First-principles data

r2SCAN+rVV10 gives ZnGeAsP (space group I212121) a net spin moment of 0.00 μB/atom.

r2SCAN+DMFT at 600 K with a fixed double counting, paramagnetic gives Mn3Fe2Ge3 (space group P63/mcm, #193) (double counting: fixed, kelvin: 600) an E_g (DMFT, paramagnetic) of 0.0 eV, a largest PM-state long-lived site magnetic moment along one axis calculated with DMFT of 2.95 μ_B and a largest instantaneous local magnetic moment along one axis from DMFT of 3.26 μ_B.

GW (G0W0@HSE06) predicts that PbS2 (lead(IV) sulfide) (space group I4/mcm, #140) (start: HSE06) has a theoretical band gap of 0.74 eV.

DFT (r2SCAN) gives the BaWTeO5F2(100) surface (space group P21/c, #14) an ionization potential of 6.26 eV.

RPBE predicts that the (0001) surface of Ta2Mn3Ir (space group R-3m) has an energy of hydrogen adsorption with the revised Perdew–Burke–Ernzerhof (RPBE) functional of -0.70 eV, an energy of sulfur adsorption with the revised Perdew–Burke–Ernzerhof (RPBE) functional of -2.59 eV and a difference in energy of adsorption (H minus S) at the GGA-RPBE level of 1.89 eV.

HSE06+D3 predicts that Pb3SnTe4 (space group P4/mmm, #123) has a mean atomic volume of 32.0 A^3/atom.

r2SCAN+U predicts that Li3FeCr2O6 (space group C2/m, #12) has a compression modulus of 136 GPa.

RPBE gives the YNi4Zn8(100) surface (space group I4/mmm, #139) (slab: large) an energy of hydrogen adsorption with the revised Perdew–Burke–Ernzerhof (RPBE) functional of -0.27 eV, an energy of sulfur adsorption with the revised Perdew–Burke–Ernzerhof (RPBE) functional of -2.26 eV and a difference in energy of adsorption (H minus S) at the GGA-RPBE level of 1.99 eV.

DFT (r2SCAN) gives the Sc5ZrC4(001) surface (space group C2/m, #12) an electron work function of 2.88 eV.

hybrid DFT (HSE06) gives Mg2Zn3SeS4 (space group I-4m2) a theoretical smallest direct band-gap energy E_g,dir of 3.30 eV and a theoretical SOC-corrected band gap of 3.21 eV.

r2SCAN+rVV10 gives YScBiO (space group P4/nmm) (remark: the magnetic order is undecided) a max. atomic moment of 0.61 μ_B, a magnetic polarization J of 0.13 T, a magnitude of the spin polarisation P at the Fermi energy of 64 % and a ferromagnetic stabilization energy relative to the lowest competing magnetic order of 3 meV per magnetic atom.

band alignment in G0W0 (on r2SCAN's bands) gives the NaCaBr3(0001) surface (space group R-3, #148) a G0W0 ionization potential of the most stable surface of 10.48 eV and an electron affinity χ at the G_0W_0 level of 3.04 eV.

DFT (r2SCAN) gives the Sr2InRuO6(11-1) surface (space group C2/m, #12) a γ_surf of 1.24 J m-2.

DFT (r2SCAN) gives Ni4Nb2O9 (space group Pbcn) a max. atomic moment of 1.60 μ_B, a magnetic polarization J of 0.00 T and a ferromagnetic stabilization energy relative to the lowest competing magnetic order of -25 meV per magnetic atom.

DFT (r2SCAN) gives the spinel Y2CdS4(100) surface (space group Fd-3m, #227) a γ_surf of 0.67 J m-2.

DFT (r2SCAN) predicts that Pd6SnSb (space group P4/mmm, #123) has a mean atomic volume of 16.1 A^3/atom.

DFT (r2SCAN) predicts that delta-Ni2Al3 (space group P-3m1) has a degree of current spin polarization (negative when minority-spin dominated) of 0.00 %, a minimum plasma frequency over all directions of 4.46 eV, a free-carrier plasma frequency along the direction where it is highest of 5.75 eV, a bulk resistivity times mean free path, ρ_0λ of 14.3 10⁻¹⁶ Ω m², a ρλ figure of merit along the optimum axis of 12.4 10⁻¹⁶ Ω m² and a worst-axis ρλ product of 20.9 10⁻¹⁶ Ω m².

hybrid DFT (HSE06) gives chalcopyrite copper indium diselenide (space group I-42d, #122) a theoretical smallest direct band-gap energy E_g,dir of 0.77 eV and a theoretical SOC-corrected band gap of 0.69 eV. Experimentally, it has a band gap of 1.0 eV and a band gap of 1.04 eV (chalcopyrite, 300 K).

DFT (r2SCAN) gives the lithium niobate-type magnesium metagermanate(11-26) surface a γ_surf of 1.44 J m-2.

r2SCANh predicts that Li15AgTa16O48 (space group P-1, #2) has a theoretical band gap of 3.22 eV.

r2SCAN+rVV10 predicts that ordered Hg0.5Zn0.5Te (space group P-4m2, #115) has a shear modulus G of 18 GPa and a modulus of elasticity in tension of 48 GPa.

r2SCAN+rVV10 gives the Ca3Bi2O(130) surface (space group Cmcm, #63) an electron work function of 3.83 eV.

DFT (r2SCAN) predicts that the CrPd8(100) surface (space group I4/mmm, #139) has a γ_surf of 1.84 J m-2.

r2SCAN+rVV10 gives the (110) surface of LaSc4Au5 (space group P4/mmm) an electron work function of 3.50 eV.